compound  space group  functional  result
HfZn2  P63/mmc, No. 194  DFT (r2SCAN)  ωp 3.06 eV; Fermi-surface rms average of vF 5.44 ×10⁵ m/s; product of resistivity and mean free path 29.6 ×10⁻¹⁶ Ω m²; lowest plasma frequency ωp 2.22 eV; Drude plasma energy (maximum over directions) 3.41 eV; figure of merit ρλ along the optimal transport axis 24.2 ×10⁻¹⁶ Ω m²
La6Au5Zn  Immm, No. 71  DFT (r2SCAN)  ωp 4.20 eV; Fermi-surface rms average of vF 5.14 ×10⁵ m/s; product of resistivity and mean free path 15.5 ×10⁻¹⁶ Ω m²; lowest plasma frequency ωp 3.96 eV; Drude plasma energy (maximum over directions) 4.53 eV; figure of merit ρλ along the optimal transport axis 13.2 ×10⁻¹⁶ Ω m²
La3Al2Sn4  C2/m  DFT (r2SCAN)  ωp 3.51 eV; Fermi-surface rms average of vF 5.10 ×10⁵ m/s; product of resistivity and mean free path 21.7 ×10⁻¹⁶ Ω m²; lowest plasma frequency ωp 2.94 eV; Drude plasma energy (maximum over directions) 3.97 eV; figure of merit ρλ along the optimal transport axis 17.9 ×10⁻¹⁶ Ω m²
Cu3Te2S2  C2/m, No. 12  DFT (r2SCAN)  ωp 2.84 eV; Fermi-surface rms average of vF 3.54 ×10⁵ m/s; product of resistivity and mean free path 23.8 ×10⁻¹⁶ Ω m²; lowest plasma frequency ωp 2.34 eV; Drude plasma energy (maximum over directions) 3.47 eV; figure of merit ρλ along the optimal transport axis 16.4 ×10⁻¹⁶ Ω m²
Cr3AlC  Pm-3m, No. 221  DFT (r2SCAN)  ωp 3.05 eV; Fermi-surface rms average of vF 3.34 ×10⁵ m/s; product of resistivity and mean free path 17.9 ×10⁻¹⁶ Ω m²; current spin polarization -46 %
Hf2CN  P4/mmm, No. 123  DFT (r2SCAN)  ωp 6.55 eV; Fermi-surface rms average of vF 9.74 ×10⁵ m/s; product of resistivity and mean free path 11.3 ×10⁻¹⁶ Ω m²; lowest plasma frequency ωp 6.41 eV; Drude plasma energy (maximum over directions) 6.84 eV; figure of merit ρλ along the optimal transport axis 10.7 ×10⁻¹⁶ Ω m²
TiRh2  Pnma, No. 62  DFT (r2SCAN)  ωp 2.21 eV; Fermi-surface rms average of vF 2.34 ×10⁵ m/s; product of resistivity and mean free path 26.7 ×10⁻¹⁶ Ω m²; lowest plasma frequency ωp 2.00 eV; Drude plasma energy (maximum over directions) 2.37 eV; figure of merit ρλ along the optimal transport axis 23.3 ×10⁻¹⁶ Ω m²
ScCoGa2  Cmcm, No. 63  DFT (r2SCAN)  ωp 4.20 eV; Fermi-surface rms average of vF 3.79 ×10⁵ m/s; product of resistivity and mean free path 11.1 ×10⁻¹⁶ Ω m²; lowest plasma frequency ωp 3.92 eV; Drude plasma energy (maximum over directions) 4.68 eV; figure of merit ρλ along the optimal transport axis 9.25 ×10⁻¹⁶ Ω m²